DFT results

SnPbMgS3 (No. 156) was studied in PBEsol, where its D(E) averaged from about 0.4 eV below to about 0.4 eV above EF equals 0.048 states/eV per atom.
Ag substituting for Cu (next to 6 Pd and 2 Pt) in PtPd5Cu6 (C2/m) (1 in 18) was studied in HSE06, where its D(E) averaged from about 0.4 eV below to about 0.4 eV above EF equals 0.504 states/eV per atom.
Ta3HfC4 (No. 65) was studied in LDA, where its D(E) averaged from about 0.4 eV below to about 0.4 eV above EF equals 0.294 states/eV per atom.
RuCaSr2O6 (No. 14) was studied in GAM, where its D(E) averaged from about 0.4 eV below to about 0.4 eV above EF equals 0.350 states/eV per atom, its DOS spin polarization near EF equals 91.58 % and its highest spin moment of any atom equals 1.405 Bohr magnetons.
ScCu4Sn (F-43m) was studied in LDA, where its D(E) averaged from about 0.4 eV below to about 0.4 eV above EF equals 0.600 states/eV per atom.
Within PBEsol, Au at the Mg position (8-fold site) in ordered Mg0.625Zn0.375 (No. 193) (1 in 20) is found to have a D(E) averaged from about 0.4 eV below to about 0.4 eV above EF of 0.333 states/eV per atom.
Within SOGGA11, a neutral Ti-on-Ta antisite in Ta2TiK3O9 (No. 164) (30-atom cell) is found to have a D(E) averaged from about 0.4 eV below to about 0.4 eV above EF of 0.482 states/eV per atom.
Pt at the Ru position in Rh2RuTa (No. 123) (1 in 8) was studied in PBEsol, where its D(E) averaged from about 0.4 eV below to about 0.4 eV above EF equals 0.723 states/eV per atom.
Within PBEsol, Cl at the O position in OsAcRb2O6 (No. 225) (4.17% Cl) is found to have a D(E) averaged from about 0.4 eV below to about 0.4 eV above EF of 0.499 states/eV per atom.
Within BLYP, Bi at the Si position (site 2 of 2) in Al9FeMg3Si5 (No. 157) (1 in 15) is found to have a D(E) averaged from about 0.4 eV below to about 0.4 eV above EF of 0.250 states/eV per atom.
MnCr5 (No. 65) was studied in PBEsol, where its D(E) averaged from about 0.4 eV below to about 0.4 eV above EF equals 1.087 states/eV per atom.
Within rVV10, a neutral vacant S site (next to 2 Mo and 1 Nb) in MoNbS2Se2 (No. 25) (24-atom cell) is found to have a D(E) averaged from about 0.4 eV below to about 0.4 eV above EF of 0.542 states/eV per atom.
CoRu3V4 (No. 123) was studied in r2SCAN+rVV10, where its D(E) averaged from about 0.4 eV below to about 0.4 eV above EF equals 0.950 states/eV per atom, its DOS spin polarization near EF equals 58.90 % and its highest spin moment of any atom equals 1.502 Bohr magnetons.
Fe at the Co position (site 1 of 2) in G-phase Al16Co7Ti6 (1 in 7) was studied in r2SCAN, where its D(E) averaged from about 0.4 eV below to about 0.4 eV above EF equals 0.629 states/eV per atom, its DOS spin polarization near EF equals -27.14 %, its total spin moment per cell equals 3.944 Bohr magnetons and its highest spin moment of any atom equals 1.260 Bohr magnetons.
Bi at the Mg position in AlB2-type magnesium diboride (No. 191) (1 in 8) was studied in HSE12s, where its D(E) averaged from about 0.4 eV below to about 0.4 eV above EF equals 0.170 states/eV per atom.
A neutral Ru-on-Cu antisite (site 3 of 3) in Cu5RuTi6 (No. 8) (36-atom cell) was studied in r2SCAN, where its D(E) averaged from about 0.4 eV below to about 0.4 eV above EF equals 0.774 states/eV per atom.
Within r2SCAN+SOC, Al3RhCa2 (No. 166) is found to have a D(E) averaged from about 0.4 eV below to about 0.4 eV above EF of 0.473 states/eV per atom.
Se substituting for Ir in IrO2 (P42/mnm) (12.5% Se) was studied in BEEF-vdW, where its D(E) averaged from about 0.4 eV below to about 0.4 eV above EF equals 0.510 states/eV per atom.
Within PBEsol, Zr3SiN (No. 63) is found to have a D(E) averaged from about 0.4 eV below to about 0.4 eV above EF of 0.500 states/eV per atom.
Ni12Ti (No. 139) was studied in r2SCAN, where its D(E) averaged from about 0.4 eV below to about 0.4 eV above EF equals 1.285 states/eV per atom, its DOS spin polarization near EF equals -62.76 % and its highest spin moment of any atom equals 0.635 Bohr magnetons.
Within PBEsol, Si substituting for Ge (9-fold site) in Ca5Ge3H (Fmmm) (1 in 12) is found to have a D(E) averaged from about 0.4 eV below to about 0.4 eV above EF of 0.483 states/eV per atom.
Within PBEsol, In substituting for Sn in Ca3ZnAl3Sn2 (P31m) (1 in 12) is found to have a D(E) averaged from about 0.4 eV below to about 0.4 eV above EF of 0.362 states/eV per atom.
Na at the La position in Cu2La2O5 (No. 55) (1 in 8) was studied in HSE06, where its D(E) averaged from about 0.4 eV below to about 0.4 eV above EF equals 0.141 states/eV per atom.
F at the Cl position (site 4 of 4) in W2NCl8 (No. 2) (1 in 24) was studied in r2SCAN, where its D(E) averaged from about 0.4 eV below to about 0.4 eV above EF equals 0.454 states/eV per atom.
Within OFR2, Si at the As position in Ni2MgAsO6 (No. 146) (1 in 4) is found to have a D(E) averaged from about 0.4 eV below to about 0.4 eV above EF of 0.201 states/eV per atom, a DOS spin polarization near EF of 94.96 %, a total spin moment per cell of 11 Bohr magnetons and a highest spin moment of any atom of 1.381 Bohr magnetons.
A neutral Sb-on-Ge antisite in Sr5Ge2Sb (No. 69) (32-atom cell) was studied in r2SCAN+SOC, where its D(E) averaged from about 0.4 eV below to about 0.4 eV above EF equals 0.322 states/eV per atom.
Within r2SCAN+SOC, Ga6RhIr2 (No. 164) is found to have a D(E) averaged from about 0.4 eV below to about 0.4 eV above EF of 0.404 states/eV per atom.
Within r2SCAN, Ag substituting for Pd in PdTe2 (P-3m1) (1 in 9) is found to have a D(E) averaged from about 0.4 eV below to about 0.4 eV above EF of 0.473 states/eV per atom.
Mo at the Sb position (site 2 of 2) in La8Sb5Te (No. 82) (1 in 10) was studied in AM05, where its D(E) averaged from about 0.4 eV below to about 0.4 eV above EF equals 0.886 states/eV per atom.
Within AM05, Sn3IrCa3 (No. 2) is found to have a D(E) averaged from about 0.4 eV below to about 0.4 eV above EF of 0.458 states/eV per atom.
A neutral B interstitial in PtCa2SrBa (No. 123) (30-atom cell) was studied in HSE06, where its D(E) averaged from about 0.4 eV below to about 0.4 eV above EF equals 0.663 states/eV per atom.
Within PBEsol, Sn2ScZr5 (No. 139) is found to have a D(E) averaged from about 0.4 eV below to about 0.4 eV above EF of 1.130 states/eV per atom, a G_VRH of 40.76 GPa, a polycrystalline Young's modulus (Hill) of 108.1 GPa, a largest normal-mode wavenumber at the simulation cell's Brillouin-zone center of 216.4 cm⁻¹, an E_mix (ref. Sc3Sn and Zr3Sn, both Pm-3m) of -6.636 meV atom⁻¹ and a polycrystalline Poisson's ratio ν (Hill average) of 0.326.